the gas-phase reaction CH2CHCHCCH2 → CH2CCHCCH + H2
functional: ωB97M(2)//PBE0-D3(BJ)
remark: not checked against measurements
ΔH_rxn at 298 K: 185.0 kJ/mol

InGaZnO₄ (amorphous, low density, 4.75 g/cm³), O atom (bonded to 2 Ga and 1 Zn; 1.61 Å from the defect) at an O vacancy holding two H (charge +2; as one H on metal and a hydroxyl; the missing O was bonded to 1 Ga and 2 Zn; nearest metals Ga at 1.8 Å, Zn at 2.5 Å, Zn at 2.8 Å, In at 3.1 Å and Ga at 3.7 Å)
functional: LAK on r²SCAN geometries
remark: such values missed their lab check; a learned potential made the glass
¹⁷O quadrupolar coupling constant C_Q: 3.63 MHz

bare Si(100), with buckled dimers (p(2×2))
functional: HSE06//r²SCAN+rVV10
remark: a thin slab's edges, which may be those of its other face
valence band maximum relative to vacuum: -5.49 eV
E_CBM (vs. vacuum): -4.79 eV

gas-phase dissociative ionization e⁻ + Mo(CO)5(CNMe) → Mo(CO)5⁺ + CNMe + 2 e⁻, CNMe: methyl isocyanide
functional: PBE0-D3(BJ)//ωB97X-D3(BJ)
remark: not checked against measurements
thermochemical threshold at 0 K: 10.23 eV

amorphous HfO₂ surface with an OH density of 6.7 nm⁻², reaction Hf(NMe2)4 → HfC8H24N4(H)* (in which the surface's O-H bond parts, with what it took from the surface in brackets; Hf(NMe2)4 = tetrakis(dimethylamido)hafnium) at a full inhibitor layer of hexanethiol (bound by HexSH + OH* → C6H13S* + H2O; 4.2 per nm²), less one molecule per cell,, 1.19 nm² cell, gas at 10 Pa
functional: transition-state theory on HSE06-D3(BJ)//r²SCAN+rVV10
remark: not checked against measurements; from a constrained structure, not a true saddle; one patch of a glass that a learned potential made; the reference layer relaxed to a lower form; the top may be a constrained point on the way into the layer; with estimated vibrations
kB T² d ln k/dT for the reaction from the adsorbed state at 250 °C: 0.43 eV
lg(k/s⁻¹) for the reaction starting from the adsorbed state, 250 °C: 7.9
log10(k_−1/s⁻¹) for the reverse step at 250 °C: 11.8
log10 of the gross forward rate per site in s⁻¹ at 250 °C, not corrected for the reverse reaction: -0.4

O-site N in amorphous In-Zn mixed oxide ([In]:[Zn] = 1:3), at an O site originally bonded to Zn at 1.95 Å, Zn at 1.98 Å, Zn at 2.01 Å, In at 2.22 Å
functional: HSE06 (relaxed in HSE06)
remark: a learned potential made the glass; not checked against measurements, and a related check on crystals missed; the RPA puts such levels lower in energy; one site in one model
(1+/1-) transition level below the conduction band: 1.05 eV

zinc-blende InAs in F-43m, vacancy on As's site, charge +3, no free-carrier scattering, 1e20 defects/cm³
functional: r²SCAN + T-matrix and Boltzmann transport
remark: this method missed its lab check on dopants that give free carriers; the defect's scattering is probably a little low; the host's gap nearly or wholly closes in this functional; a lower structure may have been missed; this charge state may not be the stable one
relative lowering of the 300 K lattice thermal conductivity: 66 %
300 K thermal resistivity rise due to defects: 80 m K/kW

4H-SiC, defect pair of the O interstitial and the N interstitial, 4H polytype, charge -1, Cs symmetry, local vibrational mode: the 2nd highest of 5
functional: r²SCAN
harmonic ¹⁴N → ¹⁵N isotope shift for the defect N atom: -15.5 cm⁻¹
harmonic ¹⁶O → ¹⁸O isotope shift for the defect O atom: -3.9 cm⁻¹
change in harmonic vibrational frequency when carbon-13 replaces one carbon-12 atom 1.42 Å from the defect's nitrogen: -14.4 cm⁻¹

electron-induced loss of a singly charged hydrogen cation from gas-phase GaH(PH₃) leaving neutral Ga(PH₃) and 2 free electrons
functional: r²SCAN-D4//ωB97X-D3(BJ)
remark: not checked against measurements
thermochemical threshold at 0 K: 16.29 eV

Ir growth on Ir(111) by thermal ALD, half-cycle A: Ir(acac)(CO)₂, half-cycle B: H₂, doses: 10 Pa for 2 s then 100 Pa for 10 s, with 5 s purges, acac: acetylacetonate
functional: a mean-field microkinetic model on RPBE//rev-vdW-DF2 (worse than guessing on published processes)
remark: this model missed its lab check; the model has no sink for the precursor's carbon, so any that stays limits growth; no growth of Ir, with solid C favoured; that may be false, as this functional puts deposition too far uphill
net Ir deposition per ALD cycle at 200 °C: 0.00 atoms/nm²
net Ir deposition per ALD cycle at 300 °C: 0.0088 atoms/nm²
net Ir deposition per ALD cycle at 400 °C: 0.025 atoms/nm²

W on Ta's site in amorphous Ta2N, mean over sites
functional: RPBE on r²SCAN geometries
remark: not checked against measurements; a learned potential made the glass
formation energy of the substitutional atom, bulk W and Ta references: 1.04 eV

Be-doped rock-salt MgO (4 Be replacing Mg in 16 formula units), one quasi-random cell, (111) film at +2% biaxial strain, space group P1, pseudocubic axes a ≤ b ≤ c
functional: DFT-LDA
remark: the same calculation in PBEsol on the r2SCAN+rVV10 structure missed its lab check; for one orientation of the dopants
electronic dielectric constant along a: 3.15
high-frequency relative permittivity ε∞ in the b direction: 3.16
electronic (ion-clamped) permittivity along c: 3.14

amorphous oxide with a metal composition of In:Ga:Zn = 2:1:2, In atom (neighbours O at 2.06, 2.07, 2.09, 2.21 and 2.31 Å; nearest metal Zn at 2.92 Å; 5.73 Å from the defect) at an O vacancy holding one H (charge 0; as H on metal; the missing O was bonded to 1 In, 1 Ga and 1 Zn; nearest metals Ga at 1.8 Å, Zn at 1.9 Å, In at 2.7 Å, Zn at 3.0 Å and Zn at 3.3 Å)
functional: HSE06 on r²SCAN geometries
remark: a learned potential made the glass; it may ionize in a larger cell; this form is never the stable one in HSE06
s-projected atomic spin population (PAW sphere): 0.005 electrons
on-site p spin magnetisation within the PAW radius: 0.002 electrons
l = 2 spin population in the atom's PAW augmentation sphere: 0.002 electrons

SiMe3Cl adsorbed on amorphous SiO2 with 4.1 Si-CH3 per nm², coverage 0.69 per nm², intact
functional: r²SCAN+rVV10
remark: not checked against measurements; one small patch, and a learned potential made the glass
Ead (negative values indicate attraction to the surface): -0.44 eV

Ca-Ta co-doped wurtzite GaN with 8.33% Ca and 4.17% Ta on the cation sites, stress-free, one quasi-random Ga42Ca4Ta2N48 cell
functional: GGA-PBEsol
remark: the same calculation in r2SCAN+rVV10 missed its lab check
high-frequency dielectric constant perpendicular to the c axis: 6.10
electronic contribution-only relative permittivity ε∞,33, 3 ∥ c: 6.29

clean SrO-terminated (001) surface of tetragonal SrTiO₃, etch step CH3Cl(g) → CH3 (on 1 O and 1 Sr) + Cl (on 2 Sr) (CH3Cl breaking its C-Cl bond), 1.21 nm² cell
functional: ωB97M-V//r²SCAN+rVV10
remark: not checked against measurements
adsorption energy of the reactant in the initial state, negative when bound: -0.46 eV
product energy with respect to the separated reactants: -1.94 eV

one Mo adatom on unsupported graphene with a four-atom hole (a C and its three first neighbours) whose 6 dangling bonds are each passivated by one H, where it lands
functional: r²SCAN+rVV10
remark: this method missed its lab check
normal distance to the central plane of the 2D layer: 0.89 Å

Be-Ti co-doped wurtzite GaN with 16.7% Be and 16.7% Ti on the cation sites, stress-free, one quasi-random Ga32Be8Ti8N48 cell
functional: GGA-PBEsol
remark: not checked against measurements
unit-cell parameter a: 3.147 Å
cell length c: 5.060 Å

Ba5Sn3 in I4/mcm, r2SCAN structure
functional: r²SCAN
remark: its Fermi surface is small, so slight doping could change this greatly
average carrier speed at the Fermi level: 2.61 ×10⁵ m/s

H-covered 4H-SiC(000-1), neutral S atom on C's site, 0.98 nm² cell
functional: RPBE//r²SCAN+rVV10
remark: r2SCAN+rVV10 missed its lab check; a state is metallic, and so sensitive to the k-mesh
segregation energy from the fifth atomic layer to the top atomic layer, with that site's H gone to the gas as ½ H2 (negative if favourable): -2.42 eV

reaction Ru(C2H5)Cp(CO)2* + O* → Ru(C2H5)(CO)2* + cyclo[CH(O)CHCHCHCH]* on Ru(0001)
functional: RPBE//rev-vdW-DF2
remark: only an estimate, as no saddle converged
E_act vs. separately adsorbed reactants: 1.92 eV

post-reaction complex of the ligand exchange MoO₂Br₂ + Si₂H₆ → MoH(O)₂Br + SiH₃SiH₂Br in the gas phase, singlet
functional: PBE0-D3(BJ)//ωB97X-D3(BJ)
remark: not checked against measurements
ΔH(298 K) relative to separated reactants: 32.1 kJ/mol

w-AlN with 50% Sc on the cation sublattice, ordered as complete columns parallel to c, stress-free, Al24Sc24N48 cell, single domain
functional: GGA-PBEsol
remark: uncertain, as one strain is very soft
piezoelectric strain coefficient d31: -121.8 pm/V
piezoelectric strain coefficient d15: -0.9 pm/V

H_Si defect 0.6 Å beneath the Co/Si-terminated (100) surface of CoSi, H sits at the side of the vacancy, whose formation is included
functional: r²SCAN+rVV10 on rescaled rev-vdW-DF2 geometries
remark: the same calculation in rev-vdW-DF2 missed its lab check on pure metals; the slab may have a lower magnetic state; the clean slab may be magnetic
substitution energy (H taken from gaseous ½ H2, Si returned to solid Si): 1.99 eV